A sheet of MoS2 was studied in HSE03, where its electron affinity equals 4.0 eV. Within PET-OMat-S (machine-learned potential), C1 N1 Zr3 [R3m] is found to have a shear modulus (Hill average) of 88.28 GPa, a Young's modulus (Hill average) of 224.2 GPa, an elastic constant C11 of 327.0 GPa, an elastic constant C12 of 86.88 GPa, an elastic constant C13 of 80.91 GPa and an elastic constant C33 of 308.5 GPa. Within PBE+D3, ordered Al₀.₅Ga₀.₅P [P-4m2] (3 + 3 superlattice) is found to have a hole mass (harmonic mean over directions) of 0.284 m_e. Within GGA-PBE, TaMoW6 [R-3m] (2 + 2 superlattice) is found to have a volume of 16 Å³ per atom. H8 Hf2 Sn1 Zr1 [R-3m] (2 + 2 superlattice) was studied in r²SCAN, where its density of states within about 0.4 eV of the Fermi level equals 0.271 states/eV per atom. As2 In3 Sb1 [P3m1] was studied in GGA-PBEsol, where its lattice constant a equals 4.409 Å, its lattice constant c equals 10.81 Å, its density equals 5.618 g/cm³, its mean distance to the nearest neighbour equals 2.664 Å and its mean distance from Sb to its 4 nearest neighbours equals 2.776 Å. Within DFT-LDA, Cr2 N6 Nb1 Ti2 V1 [P-3m1] (2 + 2 superlattice) is found to have a volume of 9 Å³ per atom. Within MACE-MPA-0 (machine-learned potential), ordered Al₀.₅In₀.₅GaNAs [Pm] (1 + 1 superlattice) is found to have a shear modulus (Hill average) of 32.94 GPa and a Young's modulus (Hill average) of 86.29 GPa. Within LAK, Pd1 Si2 Zr1 [Pmn2₁] (remark: doubtful: it includes the strain energy of another functional's geometry) is found to have an energy of formation of -0.5 eV per atom. Within AM05, In1 Sb1 (remark: doubtful) is found to have a Vickers hardness (empirical estimate) of 3.173 GPa, a longitudinal speed of sound in a polycrystal of 3.543 km/s, a transverse speed of sound in a polycrystal of 1.947 km/s and an elastic Debye temperature of 196.7 K. Experiment gives it a microindentation hardness of 225 kgf/mm², or 2.21 GPa, a longitudinal speed of sound of 3.4 km/s, a transverse speed of sound of 1.91 km/s (293 K) and a Debye temperature of 202 K. Within PBE+D3(BJ), ordered Hf₀.₅Zr₀.₅STe₀.₅Se₀.₅ [Pm] (2 + 2 superlattice) is found to have a density of 6.075 g/cm³, a mean distance to the nearest neighbour of 2.614 Å, a lattice constant a of 6.409 Å, a lattice constant b of 3.710 Å, a lattice constant c of 12.43 Å and a β of the conventional cell of 91.89 °. A sheet of Mn1 S2 (two layers, turned 180°, S over Mn) was studied in r²SCAN (remark: doubtful), where its ionization potential equals 5.8 eV. A sheet of Cd2 Cl1 P1 (two layers, parallel, Cd over Cd) was studied in HSE, where its computed smallest direct gap equals 0.253 eV. Within DFT-LDA, a sheet of S2 Sn1 (two layers, parallel, S over a deeper S) is found to have an electron affinity of 5.4 eV. Within DFT-LDA, a sheet of S2 Zr1 (two layers, parallel, S over Zr) is found to have an ionization potential of 6.5 eV. Hf2Mo2CN3 [P3m1] was studied in r²SCAN (remark: doubtful), where its density of states within about 0.4 eV of the Fermi level equals 0.601 states/eV per atom. N2 Nb1 Se1 Y1 [P-6m2] was studied in PET-MAD-S 1.6 (machine-learned potential), where its bulk modulus equals 148 GPa. ordered GaAs₀.₅P₀.₅ [P-4m2] (2 + 2 superlattice) was studied in GFN1-xTB (tight binding), where its volume equals 23 Å³ per atom. Ca1 La1 Pb1 Sn5 [Pmm2] (1 + 1 superlattice) was studied in GGA-PBEsol, where its density equals 7.649 g/cm³, its mean distance to the nearest neighbour equals 3.315 Å, its lattice constant a equals 4.720 Å, its lattice constant b equals 4.730 Å, its lattice constant c equals 9.525 Å and its mean distance from Ca to its 12 nearest neighbours equals 3.329 Å. Within GGA-PBE, Hf1 N6 Nb2 Ta1 Zr2 [P3m1] (2 + 2 superlattice) is found to have a density of 9.877 g/cm³, a mean distance to the nearest neighbour of 2.229 Å, a lattice constant a of 3.180 Å, a lattice constant c of 31.17 Å, a mean distance from Hf to its 6 nearest neighbours of 2.243 Å and a mean distance from Ta to its 6 nearest neighbours of 2.203 Å. Within PBE+D3(BJ), a sheet of Ga1 S1 is found to have a lattice constant a of 3.606 Å, a mean distance to the nearest neighbour of 2.357 Å and a height between the outermost atoms of 4.671 Å. Co1 Ni2 Pd1 Pt1 [Pm] (1 + 1 superlattice) was studied in GGA-PBEsol, where its volume equals 12 Å³ per atom. ZnGeAsP [P-4] (2 + 2 superlattice) was studied in DFT-LDA, where its computed band gap equals 0.8 eV. Within PET-OMat-S+D3(BJ) (machine-learned potential), ordered GaAs₀.₂₅P₀.₂₅Sb₀.₅ [P-4m2] (2 + 2 superlattice) is found to have an energy of formation of -0.2 eV per atom.